Relaxed structures from a DFT study of these cases:
- tetrakis(dimethylamido)hafnium adsorbed on a full inhibitor layer of acetylacetone (enol) (bound by Hacac + OH* → C5H7O2* + H2O; 2.5 per nm²) on a disordered RuO2 layer on Ru(0001), with 3.8 OH per nm² (a model of ruthenium's native oxide)
- the reaction O-H* + Hf(NMe2)4 → O-Hf(NMe2)3* + HNMe2 (Hf(NMe2)4 = tetrakis(dimethylamido)hafnium) at a full inhibitor layer of acetylacetone (enol) (bound by Hacac + OH* → C5H7O2* + H2O; 2.5 per nm²) on a disordered RuO2 layer on Ru(0001), with 3.8 OH per nm² (a model of ruthenium's native oxide)
- tetrakis(dimethylamido)hafnium adsorbed on a full inhibitor layer of acetylacetone (enol) (bound by Hacac + OH* → C5H7O2* + H2O; 2.5 per nm²), less one molecule per cell, on a disordered RuO2 layer on Ru(0001), with 3.8 OH per nm² (a model of ruthenium's native oxide)
- the reaction O-H* + Hf(NMe2)4 → O-Hf(NMe2)3* + HNMe2 (Hf(NMe2)4 = tetrakis(dimethylamido)hafnium) at a full inhibitor layer of acetylacetone (enol) (bound by Hacac + OH* → C5H7O2* + H2O; 2.5 per nm²), less one molecule per cell, on a disordered RuO2 layer on Ru(0001), with 3.8 OH per nm² (a model of ruthenium's native oxide)

They can include metastable forms and reference structures, such as a clean host or a free molecule. Learned potentials proposed many of the starting structures, and made any amorphous part.

A slab (C23H48HfN4O38Ru91, net moment 3.7 μB), relaxed in r2SCAN+rVV10 with the first 25 atoms held:
205
Lattice="13.485 0 0 -6.7425 11.6784 0 0 0 27.5" pbc="T T F"
Ru 1.348 0.779 6
Ru 4.045 0.779 6
Ru 6.742 0.779 6
Ru 9.439 0.779 6
Ru 12.136 0.779 6
Ru 0 3.114 6
Ru 2.697 3.114 6
Ru 5.394 3.114 6
Ru 8.091 3.114 6
Ru 10.788 3.114 6
Ru -1.349 5.45 6
Ru 1.348 5.45 6
Ru 4.045 5.45 6
Ru 6.742 5.45 6
Ru 9.439 5.45 6
Ru -2.697 7.786 6
Ru 0 7.786 6
Ru 2.697 7.786 6
Ru 5.394 7.786 6
Ru 8.091 7.786 6
Ru -4.046 10.121 6
Ru -1.349 10.121 6
Ru 1.348 10.121 6
Ru 4.045 10.121 6
Ru 6.742 10.121 6
Ru 5.393 1.561 8.033
Ru 1.344 3.895 8.021
Ru 4.039 3.897 8.047
Ru 6.751 3.881 8.043
Ru 9.44 3.887 8.016
Ru -2.672 6.233 8.042
Ru -0.026 6.243 8.035
Ru 2.731 6.236 8.044
Ru -4.038 8.542 8.021
Ru 1.355 8.569 8.029
Ru 6.743 8.555 8.015
Ru -5.373 10.912 8.032
Ru 5.381 10.919 8.049
Ru 0.005 1.545 8.056
Ru 8.101 1.547 8.077
Ru 10.781 1.545 8.078
Ru 2.684 1.566 8.069
Ru -1.357 3.91 8.059
Ru 5.406 6.211 8.062
Ru 8.082 6.24 8.052
Ru -1.349 8.575 8.065
Ru 4.072 8.588 8.063
Ru -2.706 10.894 8.056
Ru -0.02 10.89 8.064
Ru 2.705 10.895 8.107
Ru 9.44 5.425 10.045
Ru 1.35 5.512 10.014
Ru 6.79 10.27 10.044
Ru 6.697 0.747 10.132
Ru 4.055 0.853 10.113
Ru 5.4 3.084 10.102
Ru 8.125 3.055 10.117
Ru 10.749 3.101 10.064
Ru -0.024 3.181 10.06
Ru 2.63 3.16 10.14
Ru 4.099 5.428 10.146
Ru 6.771 5.368 10.12
Ru 5.414 7.681 10.13
Ru -2.676 7.769 10.133
Ru 0.002 7.806 10.109
Ru 2.783 7.783 10.105
Ru 8.187 7.783 10.127
Ru 1.231 10.029 10.14
Ru -4.065 10.103 10.088
Ru 1.323 0.817 10.163
Ru 9.429 0.858 10.22
Ru 12.178 0.858 10.204
Ru -1.375 10.101 10.194
Ru -1.297 5.446 10.264
Ru 4.222 10.041 10.255
O 2.607 10.755 11.354
O -0.631 4.139 11.775
O 4.032 1.179 12.03
O 8.792 2.35 12.021
O 9.488 5.07 11.958
O 1.238 5.941 11.983
O 5.623 7.356 12.022
O 6.667 0.597 12.091
O 1.184 0.979 12.146
O 2.265 3.368 12.116
O 8.468 7.719 12.105
O 3.025 7.839 12.087
O -2.404 10.12 12.069
O 11.974 1.206 12.179
O 6.841 4.848 12.188
Ru 6.767 8.887 12.191
O 4.979 9.905 12.191
Ru 6.378 11.335 12.304
Ru -4.013 11.482 12.286
Ru 6.86 2.543 12.381
Ru 4.134 3.134 12.398
O 4.16 5.172 12.419
Ru -0.203 7.351 12.595
Ru 1.765 9.244 12.61
Ru -2.896 8.134 12.744
Ru -0.543 10.418 12.749
Ru -2.198 5.34 12.759
O -5.554 10.292 12.811
Ru 0.869 4.413 13.153
Ru 8.218 5.909 13.159
Ru 2.685 6.332 13.269
Ru 5.745 5.975 13.447
O 5.44 2.728 13.588
O -1.207 8.635 13.579
O 10.926 3.609 13.682
O -0.532 5.724 13.746
O -3.374 6.524 13.777
O 1.329 7.719 13.797
O 0.994 10.443 13.799
O 0.163 2.952 13.971
Ru 12.057 1.994 14.074
Ru 9.169 2.731 14.129
O 8.224 4.347 14.221
O -3.707 9.328 14.214
O 2.945 0.392 14.287
O 10.356 1.278 14.257
O 7.107 7.083 14.253
O 12.84 0.147 14.463
O 4.247 6.911 14.472
H 5.105 9.375 14.645
O 7.65 1.501 14.697
O 2.195 4.884 14.653
H 6.55 4.296 14.96
O 5.723 4.812 14.961
H 6.801 9.329 15.116
H 5.197 0.8 15.153
H 1.696 5.371 15.361
H 4.204 6.503 15.366
C -3.992 9.339 15.448
C 5.815 9.684 15.42
C 2.551 0.142 15.472
C 5.793 11.162 15.534
H -0.811 6.931 15.64
H 2.526 8.852 15.638
C 7.073 1.499 15.835
H 1.441 1.926 15.79
H -0.477 11.217 15.755
C 5.917 0.558 15.941
H 8.584 7.483 15.914
H -3.152 7.463 16.023
O -1.363 2.406 16.068
O 9.482 3.2 16.074
C -4.302 10.562 16.071
H 3.124 2.04 16.247
C -4.033 8.069 16.238
H 0.232 8.234 16.181
H 1.438 10.1 16.244
H 3.172 10.412 16.161
C 2.254 1.379 16.277
H -0.453 4.682 16.316
H 5.533 9.205 16.354
C 2.424 9.643 16.396
C -0.214 7.286 16.487
C 12.208 0.107 16.727
H 4.501 4.181 16.658
H 6.22 6.199 16.786
H 5.431 0.604 16.914
C 12.112 1.494 16.947
C 7.441 2.3 16.921
N 0.804 6.299 16.853
C 8.59 3.092 16.977
H -4.596 10.532 17.112
C 0.145 5.04 17.163
H 1.99 1.155 17.311
H -0.905 7.475 17.327
H -4.108 8.27 17.306
H 0.868 4.257 17.412
H 2.981 4.407 17.527
C 4.048 4.668 17.528
N 4.22 6.116 17.487
C 5.608 6.51 17.643
H 5.317 11.142 17.584
N 2.583 9.107 17.737
H 6.812 2.272 17.8
Hf 2.461 7.082 17.839
H 5.683 7.593 17.752
H 8.353 4.914 18.009
H -0.542 5.149 18.02
C 8.837 3.948 18.186
H 9.903 4.132 18.306
C 11.942 1.966 18.361
H -1.334 3.03 18.43
H 4.488 4.247 18.446
H 6.036 6.052 18.549
H 3.192 10.921 18.634
H 10.904 1.793 18.661
C 2.436 10.129 18.747
H 1.453 10.624 18.682
H 12.58 1.407 19.046
H 8.414 3.516 19.092
H 0.203 7.441 19.543
H 2.54 9.699 19.745
N 2.152 6.684 19.795
C 0.839 7.002 20.32
H 3.993 5.87 20.354
H 0.321 6.108 20.7
C 3.015 6.09 20.786
H 0.894 7.727 21.146
H 2.598 5.152 21.181
H 3.167 6.762 21.644

A slab (C23H48HfN4O38Ru91, net moment 1.3 μB), relaxed in r2SCAN+rVV10 with the first 25 atoms held:
205
Lattice="13.485 0 0 -6.7425 11.6784 0 0 0 27.5" pbc="T T F"
Ru 1.348 0.779 6
Ru 4.045 0.779 6
Ru 6.742 0.779 6
Ru 9.439 0.779 6
Ru 12.136 0.779 6
Ru 0 3.114 6
Ru 2.697 3.114 6
Ru 5.394 3.114 6
Ru 8.091 3.114 6
Ru 10.788 3.114 6
Ru -1.349 5.45 6
Ru 1.348 5.45 6
Ru 4.045 5.45 6
Ru 6.742 5.45 6
Ru 9.439 5.45 6
Ru -2.697 7.786 6
Ru 0 7.786 6
Ru 2.697 7.786 6
Ru 5.394 7.786 6
Ru 8.091 7.786 6
Ru -4.046 10.121 6
Ru -1.349 10.121 6
Ru 1.348 10.121 6
Ru 4.045 10.121 6
Ru 6.742 10.121 6
Ru 5.393 1.561 8.034
Ru 1.341 3.898 8.02
Ru 4.045 3.9 8.032
Ru 6.751 3.88 8.041
Ru 9.443 3.886 8.022
Ru -2.676 6.235 8.048
Ru -0.024 6.248 8.04
Ru 2.723 6.232 8.039
Ru -4.042 8.545 8.023
Ru 6.738 8.548 8.026
Ru 1.352 8.571 8.027
Ru -5.378 10.909 8.033
Ru 5.379 10.918 8.049
Ru 8.097 1.547 8.085
Ru 10.779 1.548 8.07
Ru -0.004 1.556 8.061
Ru 2.688 1.558 8.057
Ru -1.351 3.907 8.059
Ru 5.403 6.218 8.062
Ru 8.08 6.241 8.05
Ru -1.348 8.576 8.064
Ru 4.08 8.583 8.074
Ru -2.711 10.893 8.057
Ru -0.023 10.894 8.061
Ru 2.704 10.896 8.105
Ru 9.422 5.433 10.048
Ru 1.351 5.514 10.029
Ru 6.779 10.26 10.043
Ru 6.691 0.75 10.138
Ru 1.304 0.817 10.134
Ru 4.059 0.849 10.123
Ru 2.639 3.149 10.095
Ru 5.384 3.088 10.098
Ru 8.153 3.064 10.125
Ru 10.765 3.088 10.078
Ru 0.018 3.162 10.085
Ru 4.098 5.425 10.136
Ru 6.769 5.373 10.113
Ru -2.691 7.769 10.137
Ru 0.01 7.801 10.113
Ru 2.764 7.786 10.089
Ru 8.178 7.781 10.138
Ru 1.224 10.035 10.125
Ru -4.072 10.108 10.089
Ru 12.161 0.841 10.207
Ru 9.432 0.854 10.221
Ru -1.315 5.523 10.232
Ru 5.398 7.663 10.174
Ru -1.381 10.114 10.189
Ru 4.213 10.04 10.255
O 2.582 10.751 11.355
O -0.978 4.082 11.645
O 8.733 2.373 12.04
O 2.228 3.282 12.039
O 9.409 5.102 11.968
O 1.274 5.877 11.999
O 6.641 0.611 12.104
O 1.142 0.953 12.112
O 4.032 1.182 12.051
O 5.565 7.357 12.122
O 8.418 7.712 12.141
O 3.019 7.908 12.07
O -2.44 10.115 12.068
O 11.88 1.139 12.193
O 6.807 4.925 12.17
Ru 6.735 8.887 12.203
O 4.951 9.894 12.194
O 4.151 5.173 12.348
Ru 6.346 11.32 12.301
Ru -4.029 11.485 12.27
Ru 6.813 2.564 12.372
Ru 4.099 3.128 12.394
Ru -0.202 7.264 12.588
Ru 1.705 9.244 12.593
Ru -2.927 8.117 12.74
Ru -2.296 5.337 12.757
O -5.559 10.281 12.756
Ru -0.601 10.461 12.76
Ru 0.729 4.228 12.964
Ru 8.172 5.929 13.211
Ru 2.786 6.376 13.267
Ru 5.698 5.986 13.452
O -1.213 8.595 13.52
O 5.433 2.837 13.607
O 10.812 3.607 13.697
O -0.574 5.599 13.677
O 0.029 2.811 13.819
O -3.419 6.538 13.818
O 1.33 7.7 13.791
O 0.904 10.387 13.824
Ru 11.929 1.944 14.097
Ru 9.05 2.75 14.148
O 2.089 4.861 14.173
O 2.774 0.392 14.289
O 10.225 1.276 14.308
O 8.117 4.363 14.254
O -3.703 9.312 14.257
O 7.111 6.98 14.418
O 12.764 0.144 14.464
O 4.189 6.718 14.632
H 3.877 9.299 14.649
O 7.586 1.475 14.772
H 5.536 4.64 14.981
H 7.705 9.882 14.986
H 6.069 9.309 15.114
H 5.587 0.172 15.347
H 2.286 9.597 15.361
H 3.516 10.854 15.447
C 2.943 0.18 15.525
C -3.414 9.399 15.495
C 3.352 9.771 15.482
H 1.832 6.013 15.592
C 6.811 9.947 15.604
C 6.326 11.344 15.623
H -2.239 7.642 15.743
C 7.375 1.124 15.978
H 3.682 2.106 16.046
H 5.958 3.287 15.968
C 5.808 4.37 16.032
H 1.941 1.96 16.103
O -1.366 2.509 16.052
O 9.442 3.232 16.069
H 6.626 7.242 16.088
H 0.023 10.764 16.061
C 6.319 0.08 16.15
H -0.214 6.85 16.181
H 0.947 8.178 16.159
C -3.528 10.632 16.151
C 2.869 1.438 16.349
H 6.773 4.85 16.251
H -3.892 7.49 16.285
C -3.037 8.172 16.264
N 1.786 6.284 16.581
H 7.017 9.554 16.595
C 0.679 7.255 16.668
C 12.959 0.388 16.803
H 0.446 4.655 16.818
Hf 4.176 6.734 16.843
O 6.025 7.365 16.849
N 3.777 9.175 16.758
C -0.91 1.735 16.946
N 4.748 4.731 16.926
H 4.776 9.339 16.866
H 5.823 0.161 17.117
C 8 1.653 17.109
C 8.916 2.705 17.097
H 2.169 4.275 17.057
C 1.393 5.018 17.236
H -3.37 10.648 17.221
H -2.734 8.413 17.282
H 2.925 1.251 17.421
H 0.444 7.463 17.713
H 6.543 11.561 17.703
H 3.211 10.939 17.799
H 4.766 2.837 17.868
H 2.041 9.609 17.859
C 3.106 9.85 17.876
H 7.666 1.296 18.075
C 4.792 3.908 18.115
C -0.734 2.353 18.307
H -1.131 3.364 18.318
H 10.175 3.983 18.252
H 1.278 5.173 18.309
C 9.299 3.357 18.396
H 0.331 2.385 18.552
H 8.471 3.992 18.725
H 5.717 4.069 18.696
H 3.95 4.136 18.771
H 3.527 9.498 18.816
N 3.864 6.886 18.893
H 12.259 1.749 19.071
H 1.805 7.233 19.11
H 9.479 2.616 19.175
H 5.941 6.648 19.158
C 5.034 6.777 19.749
C 2.693 7.052 19.713
H 2.5 6.166 20.343
H 4.948 5.926 20.443
H 5.16 7.681 20.369
H 2.797 7.903 20.408

A slab (C21H41HfN3O38Ru91, net moment 2.9 μB), relaxed in r2SCAN+rVV10 with the first 25 atoms held:
195
Lattice="13.485 0 0 -6.7425 11.6784 0 0 0 27.5" pbc="T T F"
Ru 1.348 0.779 6
Ru 4.045 0.779 6
Ru 6.742 0.779 6
Ru 9.439 0.779 6
Ru 12.136 0.779 6
Ru 0 3.114 6
Ru 2.697 3.114 6
Ru 5.394 3.114 6
Ru 8.091 3.114 6
Ru 10.788 3.114 6
Ru -1.349 5.45 6
Ru 1.348 5.45 6
Ru 4.045 5.45 6
Ru 6.742 5.45 6
Ru 9.439 5.45 6
Ru -2.697 7.786 6
Ru 0 7.786 6
Ru 2.697 7.786 6
Ru 5.394 7.786 6
Ru 8.091 7.786 6
Ru -4.046 10.121 6
Ru -1.349 10.121 6
Ru 1.348 10.121 6
Ru 4.045 10.121 6
Ru 6.742 10.121 6
Ru 5.394 1.56 8.035
Ru 1.341 3.892 8.017
Ru 4.042 3.898 8.042
Ru 6.753 3.882 8.045
Ru 9.439 3.89 8.022
Ru -2.676 6.232 8.047
Ru -0.032 6.244 8.032
Ru 2.729 6.233 8.031
Ru -4.041 8.543 8.023
Ru 1.35 8.571 8.027
Ru 6.744 8.552 8.016
Ru -5.374 10.914 8.03
Ru 5.38 10.921 8.046
Ru 0.004 1.548 8.058
Ru 8.098 1.546 8.083
Ru 10.78 1.545 8.077
Ru 2.686 1.562 8.067
Ru -1.357 3.911 8.06
Ru 5.409 6.214 8.06
Ru 8.083 6.24 8.057
Ru -1.35 8.576 8.064
Ru 4.077 8.591 8.057
Ru -2.707 10.895 8.058
Ru -0.018 10.892 8.069
Ru 2.704 10.895 8.11
Ru 1.344 5.514 9.997
Ru 6.788 10.27 10.034
Ru 6.696 0.751 10.143
Ru 4.058 0.857 10.123
Ru 5.395 3.086 10.102
Ru 8.136 3.06 10.123
Ru 10.751 3.099 10.065
Ru -0.025 3.185 10.066
Ru 2.634 3.163 10.121
Ru 4.098 5.434 10.135
Ru 6.772 5.368 10.128
Ru 9.439 5.427 10.058
Ru 5.414 7.679 10.136
Ru -2.679 7.772 10.138
Ru -0.006 7.806 10.109
Ru 2.776 7.79 10.071
Ru 8.189 7.781 10.141
Ru 1.226 10.027 10.147
Ru -4.066 10.106 10.087
Ru 1.325 0.82 10.161
Ru 9.428 0.854 10.22
Ru 12.179 0.861 10.202
Ru -1.381 10.106 10.191
Ru -1.301 5.447 10.27
Ru 4.225 10.044 10.252
O 2.602 10.751 11.366
O -0.64 4.149 11.794
O 1.207 5.947 11.947
O 4.049 1.205 12.041
O 8.775 2.366 12.023
O 9.493 5.086 11.981
O 5.658 7.339 12.035
O 3.001 7.904 12.038
O 6.659 0.616 12.115
O 1.198 0.99 12.141
O 2.273 3.368 12.083
O 8.45 7.699 12.131
O -2.394 10.123 12.079
O 11.991 1.224 12.179
O 6.824 4.867 12.202
Ru 6.774 8.9 12.186
O 4.995 9.914 12.187
O 4.162 5.191 12.335
Ru 6.392 11.35 12.292
Ru -3.994 11.493 12.275
Ru 6.848 2.565 12.407
Ru 4.142 3.146 12.398
Ru -0.218 7.348 12.6
Ru 1.754 9.282 12.641
Ru -2.19 5.351 12.779
Ru -2.898 8.125 12.758
O -5.531 10.301 12.767
Ru -0.558 10.451 12.782
Ru 0.91 4.411 13.129
Ru 8.2 5.886 13.198
Ru 2.703 6.342 13.176
Ru 5.7 6.026 13.466
O 5.444 2.789 13.648
O -1.212 8.633 13.595
O 10.94 3.622 13.704
O -0.503 5.726 13.77
O -3.371 6.519 13.804
O 1.335 7.709 13.793
O 0.948 10.406 13.87
O 0.208 2.951 13.973
Ru 12.085 2.007 14.085
Ru 9.175 2.733 14.14
O 8.179 4.314 14.238
O -3.735 9.303 14.219
O 2.969 0.37 14.281
O 10.384 1.297 14.261
O 12.89 0.16 14.439
O 4.175 6.937 14.366
O 7.102 6.993 14.357
O 2.417 4.823 14.467
O 7.681 1.473 14.692
H 5.38 9.26 14.819
H 7.132 9.484 14.897
H 5.525 3.999 14.995
H 5.411 0.504 15.214
O 5.337 4.935 15.169
H 0.829 6.269 15.448
C 6.196 9.692 15.413
C 2.668 0.126 15.492
C -3.824 9.33 15.483
C 5.998 11.16 15.532
H 2.742 8.719 15.837
C 7.269 1.285 15.884
H 1.423 1.789 15.854
H -0.225 10.978 15.869
C 6.136 0.314 16.011
Hf 3.505 5.759 16.026
H 8.896 7.433 16.038
H -2.843 7.507 15.981
H 3.114 2.113 16.14
O -1.316 2.385 16.09
O 9.525 3.22 16.065
C -4.076 10.555 16.124
H 0.905 3.992 16.222
C 2.335 1.361 16.281
C -3.73 8.067 16.28
N 1.112 6.088 16.413
H 6.211 9.19 16.378
H -0.614 4.848 16.514
C 12.437 0.089 16.74
H 0.731 8.133 16.715
H 4.034 9.524 16.725
H 5.363 3.158 16.829
C 0.45 4.815 16.768
C 3.254 8.758 16.804
H 5.645 0.383 16.98
C 12.261 1.467 16.961
C 7.766 1.925 17.022
C 8.786 2.877 17.041
C 0.53 7.184 17.205
N 3.794 7.468 17.172
H -4.265 10.537 17.189
H 2.19 1.165 17.344
H -0.555 7.059 17.291
H -3.712 8.273 17.349
N 3.85 4.415 17.557
H 2.536 9.13 17.554
H 5.666 11.128 17.612
C 4.851 3.401 17.757
H 0.561 4.642 17.839
H 7.267 1.72 17.959
H 4.414 2.47 18.153
H 0.968 7.198 18.204
C 9.035 3.657 18.3
H 10.068 3.999 18.335
H 8.393 4.543 18.269
C 12.159 1.931 18.387
H -1.199 3.009 18.44
C 4.519 7.556 18.416
H 5.315 8.318 18.363
H 5.62 3.723 18.48
H 2.446 5.486 18.714
H 4.99 6.603 18.661
H 11.169 1.675 18.772
C 3.11 4.62 18.787
H -0.588 1.432 19.016
H 2.499 3.742 19.05
H 8.785 3.088 19.194
H 3.867 7.846 19.259
H 3.786 4.808 19.636
